Calculated properties

* gas-phase negative ion formation via e⁻ + Mo(SiH3)F5 → Mo(SiH3)F4 + F⁻: r2SCAN-D4//ωB97X-D3(BJ) (remark: not checked against measurements) thermochemical threshold energy at 0 K 0.57 eV
* TaC (space group Fm-3m), F trapped at a vacancy of Ta, F next to 5 Ta and 7 C, host C displaced off the lattice sites, including the vacancy's formation, F taken from F2 gas, removed Ta referred to the pure element: RPBE on rescaled r2SCAN geometries (remark: not checked against measurements) solution energy (without zero-point energy) 3.36 eV, solution energy (with zero-point energy from r2SCAN) 3.37 eV
* amorphous In-Ga-O with In:Ga = 3:1, O atom (bonded to 4 In; 3.75 Å from the defect) at interstitial H (charge -1; as H on metal; nearest metals In at 1.8 Å, In at 1.9 Å, Ga at 2.8 Å, Ga at 3.0 Å and Ga at 3.7 Å): r2SCAN (remark: such values missed their lab check; a learned potential made the glass; usually not the lowest form at this charge) quadrupole coupling C_Q of ¹⁷O 1.69 MHz, field-gradient asymmetry η 0.88
* delta-TiN, migration of the B interstitial, path: the lowest for long-range travel: PBEsol (remark: a rival form or path lies close; not checked against measurements) migration volume (positive if pressure raises the barrier) 1.9 Å³, slope of the migration barrier with tensile biaxial strain in the (001) plane (minimum over orientations) -161 meV/%, slope of the migration barrier with tensile biaxial strain in the (001) plane (maximum over orientations) -6 meV/%, slope of the migration barrier with tensile strain under uniaxial stress along [100] (minimum over orientations) -67 meV/%, slope of the migration barrier with tensile strain under uniaxial stress along [100] (maximum over orientations) 62 meV/%
* gas-phase dissociative ionization e⁻ + TaMe2 → TaMe⁺ + CH3 + 2 e⁻: PBE0-D3(BJ)//ωB97X-D3(BJ) (remark: not checked against measurements) thermochemical threshold energy at 0 K 9.83 eV
* α-cristobalite SiO2(101) with 4.9 single silanols per nm², C atom (in C12H30HfN3; bonded to 3 H and C; one of 6 alike) of the adsorbed product of the step O-H* + Hf(NEt2)4 → O-Hf(NEt2)3* + HNEt2, coverage 0.61 per nm²: PBEsol ΔSCF on r2SCAN+rVV10 geometries (remark: not checked against measurements; the product may have lower forms) core-level C 1s binding-energy shift (relative to C bonded to 3 H and C in gaseous Hf(NEt2)4) -0.17 eV
* gas-phase dissociative electron attachment e⁻ + MoO2Cl(NMe2) → MoO2Cl⁻ + NMe2: PBE0-D3(BJ)//ωB97X-D3(BJ) (remark: not checked against measurements; a ground state's spin is unsure) thermochemical threshold energy at 0 K 1.13 eV
* amorphous In-Zn-O with In:Zn = 1:3, Zn atom (neighbours O at 1.89, 1.98, 2.03 and 2.06 Å; H at 1.98 Å; nearest metal Zn at 2.95 Å; 1.98 Å from the defect) at interstitial H (charge 0; as H on metal; nearest metals Zn at 1.8 Å, Zn at 2.0 Å, In at 2.3 Å, In at 3.0 Å and Zn at 3.1 Å): HSE06 on r2SCAN geometries (remark: a learned potential made the glass; the structure isn't a minimum in HSE06; the isotropic part lacks core polarization; this form is never the stable one in HSE06) isotropic ⁶⁷Zn hyperfine coupling -33.6 MHz, principal ⁶⁷Zn hyperfine value (smallest in size) -26.7 MHz, principal ⁶⁷Zn hyperfine value (middle in size) -34.8 MHz, principal ⁶⁷Zn hyperfine value (largest in size) -39.4 MHz
* SiHMe3 adsorbed on Si(100)-(2×1), with one Cl on each dimer atom, non-dissociative adsorption, θ = 0.85 nm⁻²: r2SCAN+rVV10 shortest nonbonded distance from adsorbate H to surface Cl 2.94 Å
* gas-phase ion-pair formation e⁻ + HfCl3(Me-amd) → HfCl2(Me-amd)⁺ + Cl⁻ + e⁻, Me-amd: N,N'-dimethylacetamidinato: PBE0-D3(BJ)//ωB97X-D3(BJ) (remark: not checked against measurements) thermochemical threshold energy at 0 K 7.04 eV
* bare Mo(110) surface, tetrakis(dimethylamido)hafnium adsorbed on a full inhibitor layer of bis(dimethylamino)dimethylsilane (bound by SiMe2(NMe2)2 → SiC6H17N2* + ½ H2; 2.0 per nm²), less one molecule per cell,, A = 1.54 nm² per cell: optB88-vdW//r2SCAN+rVV10 (remark: not checked against measurements; the inhibitors move aside, over an unknown barrier) molecular adsorption energy (negative if bound) -1.30 eV
* gas-phase reaction HCl + Si(OH)(OSiH3)3 → H2O + SiCl(OSiH3)3, second reactant: a molecular model of a lone silanol; surface modeled: silica: transition-state theory with Eckart tunneling on PBE0-D3(BJ)//ωB97X-D3(BJ) (remark: not checked against measurements) log10 of the rate constant in cm³ molecule⁻¹ s⁻¹ (100 °C, high-pressure limit) -26.2, log10 of the rate constant in cm³ molecule⁻¹ s⁻¹ (200 °C, high-pressure limit) -23.7, log10 of the rate constant in cm³ molecule⁻¹ s⁻¹ (300 °C, high-pressure limit) -22.1, log10 of the rate constant in cm³ molecule⁻¹ s⁻¹ (400 °C, high-pressure limit) -20.9
* Al3Sc (space group Pm-3m), Mg on Sc's site at the antiphase boundary on (111), displacement vector 1/2[1-10]: r2SCAN (VASP) Bader charge of Mg (on the site nearest the fault plane) 1.5 e, shortest Mg-Al distance (on the site nearest the fault plane) 2.851 Å, displacement of Mg off its site (on the site nearest the fault plane) 0.12 Å, Bader charge of Mg (far from the fault) 1.6 e, shortest Mg-Al distance (far from the fault) 2.880 Å, displacement of Mg off its site (far from the fault) 0.00 Å
* RuCl2(CO)(ads) → RuCl2(ads) + CO(ads) on RuAl(100) with Al termination: optB88-vdW//rev-vdW-DF2 (remark: this method puts whole depositions too far uphill) reaction energy (each species adsorbed separately) 1.59 eV
* monoclinic (P21/c) Hf0.5Zr0.5O2 with Ti on 12.5% of the cation sites, stress-free, one quasi-random Hf14Zr14Ti4O64 cell: r2SCAN+rVV10 density 7.625 g/cm³, effective polar phonon frequency 335 cm-1
* (Sc + F)-doped rutile TiO2 (8-f.u. cell, 1 Ti replaced with Sc, 1 O replaced with F), lowest-energy ordering found, stress-free Imm2 structure, ideal rutile setting with a ≤ b: PBEsol on r2SCAN+rVV10 geometries (remark: not checked against measurements) mean Born effective charge of F along a -1.59 e, mean Born effective charge of F along b -1.59 e, mean Born effective charge of F along c -1.82 e, mean Born effective charge of O along a -2.95 e, mean Born effective charge of O along b -2.95 e, mean Born effective charge of O along c -3.52 e
* CoAl (space group Pm-3m), free-standing 2.96 nm thick (100) film, 21 atomic layers thick, Al-terminated top and bottom, current in the [011] direction at 300 K: PBEsol (remark: not checked against measurements) ballistic conductance per width (Fermi level shifted by -0.2 eV) 14.8 G₀/nm, ballistic conductance per width (Fermi level shifted by -0.1 eV) 16.3 G₀/nm, ballistic conductance per width (Fermi level shifted by +0.1 eV) 22.5 G₀/nm, ballistic conductance per width (Fermi level shifted by +0.2 eV) 32.1 G₀/nm
* Pca2_1 ZrO2 (110) slab in vacuum (8 cation layers), polar axis: c, adsorbed HF: 3 per face, cell area: 37 Å²: r2SCAN+rVV10 (remark: not checked against measurements) effective coordination number in cation layer 1 (counted from the surface, mean of both faces) 6.5, effective coordination number in cation layer 2 (counted from the surface, mean of both faces) 6.4, effective coordination number in cation layer 3 (counted from the surface, mean of both faces) 6.7, effective coordination number in cation layer 4 (counted from the surface, mean of both faces) 6.7
* anatase-phase TiO2, I41/amd structure, constrained to the LaNiO3 lattice in the (001) film plane: HSE06 on r2SCAN+rVV10 geometries (remark: not checked against measurements) calculated band gap 3.6 eV
* bare Cu(111) surface, band of the C-C stretch of CH bonded to two C (mixed with the C-C stretch of CH bonded to two C and Cu; the 2nd highest in wavenumber of 3 such; one mode per cell) at the reacting site after the step aniline → NHPh* + H* (aniline dissociates at a bond to H), in-plane cell area of 0.9 nm²: PBEsol (remark: the product may have lower forms) mean length of the stretching bonds 1.400 Å
* amorphous oxide with a metal composition of In:Ga:Zn = 10:1:1, O atom (neighbours In at 2.02 Å (which has 5 O), In at 2.04 Å (5 O), In at 2.15 Å (4 O); 3.19 Å from the defect) at an O vacancy (charge 0; the missing O was bonded to 2 In and 1 Ga; nearest metals In at 1.7 Å, In at 1.8 Å, Ga at 2.2 Å, In at 3.6 Å and Zn at 3.8 Å): r2SCAN with half a core hole (remark: such values missed their lab check; a learned potential made the glass; it may ionize in a larger cell) shift of the onset of the O K-edge absorption (relative to the same atom without the defect) -0.54 eV, shift of the centroid of the O K-edge absorption (relative to the same atom without the defect) -0.03 eV
* 4H-SiC (space group P63mc), Ni_Si defect, 4H polytype, charge -2, spin 1, on the hexagonal site of Si, about C3v symmetry, nucleus: Si with 4 C at 1.82 to 1.91 Å, 3.1 Å from the atom with the most spin, mean of 3 alike: r2SCAN on HSE06 geometries (remark: the isotropic part lacks core polarization) isotropic ²⁹Si hyperfine coupling a 4.44 MHz, axial ²⁹Si hyperfine coupling b (A∥ = a + 2b) -0.66 MHz
* gaseous AlF3(NHMe2), name: (dimethylamine)trifluoroaluminium: binary-encounter-Bethe (BEB) theory on Hartree-Fock orbitals with an ωB97M-V threshold (remark: not checked against measurements) peak total electron-impact ionization cross section 11.7 Å², electron energy at the peak of the ionization cross section 98 eV
* wet-etch step in which aqueous OH⁻ cleaves the Ge-H bond of the Ge cluster model GeH(GeH3)2-H, extra explicit H2O: 4, etchant: 1 mol/L, pathway: direct, no adduct: r2SCAN-D4/SMD//B3LYP-D4 (remark: this method missed its lab check; the change with temperature is unreliable; ωB97M-V's barriers for Ge and SiGe are far above those from measured etch rates) log10 of the Eyring rate per bond in s⁻¹ (80 °C, 1 mol/L of etchant) -6.3
* bare Ru(0001) surface, reaction SiMe3(NHSiMe3) → SiMe3* + NHSiMe3* (SiMe3(NHSiMe3) = hexamethyldisilazane), A = 1.01 nm² per cell: rev-vdW-DF2//r2SCAN+rVV10 (remark: r2SCAN+rVV10 missed its lab check on barriers; from a constrained structure, not a true saddle) activation barrier (from the adsorbed state) 0.37 eV, transition-state energy (relative to the separated reactants) -0.39 eV
* reaction AlH(CH3)2* → Al(CH3)2* + H* on Al-terminated θ-CuAl2(001) precovered with 6.8 CH3 per nm², in-plane cell area 1.46 nm²: harmonic transition-state theory on rev-vdW-DF2 (remark: this method missed its lab check on clean surfaces' barriers; the surface itself rearranges; the layer rearranges into a higher form than its reference, and a lower one may exist; the barrier may be too high, as the path starts above the reactants' lowest state) log10 of the forward rate constant in s⁻¹ (200 °C) 6.7, log10 of the forward rate constant in s⁻¹ (300 °C) 7.8, log10 of the forward rate constant in s⁻¹ (400 °C) 8.5, log10 of the backward rate constant in s⁻¹ (300 °C, per site at unit coverages) 9.8
* HfCl4 adsorbed on hydroxylated m-HfO2(-111), 2.3 terminal + 2.3 bridging OH nm⁻², non-dissociative adsorption, θ = 0.76 nm⁻²: rev-vdW-DF2//r2SCAN+rVV10 (remark: not checked against measurements; partly dissociated, with a bond stretched by over 18%; at best metastable, as a reacted form is lower in r2SCAN+rVV10; a bond of the surface opens) adsorption energy (negative if bound) -2.65 eV
* Sn-site vacancy in a freestanding monolayer of the 1T polytype of SnS2: HSE06 (remark: the same atoms are lower as another defect; such values missed their lab check) transition level above valence band (+2/0) 0.68 eV, transition level below conduction band (+2/0) 1.84 eV, transition level relative to the vacuum level (+2/0) -6.76 eV
* gas-phase reaction Al(CH3CH(CH3)O)I2 → AlI2 + CH3CH(CH3)O: ωB97M-V//PBE0-D3(BJ) (remark: not checked against measurements) reaction enthalpy at 298 K 463.1 kJ/mol
* interstitial H in the Ir(100) subsurface, H: 1.7 at./nm², strongest-binding site 2.15–4.3 Å deep: r2SCAN+rVV10 on rescaled rev-vdW-DF2 geometries (remark: the same calculation in rev-vdW-DF2 missed its lab check on pure metals; the real surface reconstructs, unlike this one; reference state: not fully relaxed) energy relative to H on the surface 1.71 eV
* cyclo[C(CH2CH3)CH2CH2CH2CH]* + * → cyclo[C(CH2CH3)CH2CH2CHCH]* + H* over Rh(211): harmonic transition-state theory on r2SCAN+rVV10//rev-vdW-DF2 (remark: the same calculation in rev-vdW-DF2 missed its lab check on barriers; the slab's lower magnetic state isn't used) log10 of the forward rate constant in s⁻¹ (200 °C) 11.0, log10 of the forward rate constant in s⁻¹ (300 °C) 11.4, log10 of the forward rate constant in s⁻¹ (400 °C) 11.7, log10 of the backward rate constant in s⁻¹ (300 °C, per site at unit coverages) 6.5, log10 of the reaction probability per collision from the gas (300 °C) 0.0
* CH2-bridged OSG (SiCOH) with CH2 at 25% of the bridging sites (modeled as Si32C16O48H32), reaction Si-O + H2 → Si-H + H-O of one molecule with one Si-O bond, one site picked for a low-lying TS, d(Si–O) = 1.63 Å, ∠Si–O–Si = 127°, attacked Si bound to 3 O + 1 C, leaving O to 2 Si: PBE0-D3(BJ) on r2SCAN+rVV10 geometries (remark: the same calculation in r2SCAN+rVV10 missed its lab check on reaction energies; the glass is a bond-switching model) reaction energy (from the free gas and the empty glass, negative if favourable) 1.59 eV